Crystal	Space group	Case	lab value	Method	Remark	Result
Ba2Au6Tl5Pb	Pm	-	-	HSE	doubtful: it includes the strain energy of another functional's geometry	formation energy -0.3 eV/atom
Sc4AsO4	I4/m	-	-	MS1	-	computed band gap 0.0 eV
Ge2Si3	Imma	-1% biaxial strain in the (010) plane	-	r²SCAN	-	volume 21 Å³/atom
Sc4PtPd2Zn	R-3m	-	-	PBEsol+DMFT	-	largest lasting moment of a d shell in the paramagnet 0.024 μB; largest instantaneous moment of a d shell 0.742 μB; mass enhancement of the quasiparticles 1.004
La3Al15Ge5O37	Cc	-	-	HSE	-	mean distance from the Ge site to its first shell of neighbours 1.889 Å
Mg3Ni2PdGa3	P-6	[11-20] axis strained by +2%, remaining dimensions unchanged	-	GGA-PBEsol	-	density of states within about 0.2 eV of the Fermi level 0.453 states/eV per atom; uniaxial stress, positive in tension 3.286 GPa
2H β-GaSe	-	uniaxially strained by +1% along [0001]	unstrained GaSe (phase not stated): refractive index 2.94 (at 589 nm)	HSE06+D3	-	onset of strong absorption (10 per μm) 3.640 eV; reflectance at 589 nm 21.60 %; refractive index at 589 nm 2.737; extinction coefficient at 589 nm 0.011; refractive index at 193 nm 2.031; extinction coefficient at 193 nm 2.085
Pt6Zn3Al2Ga	Cmmm	-	-	HSE	-	density of states within about 0.4 eV of the Fermi level 0.200 states/eV per atom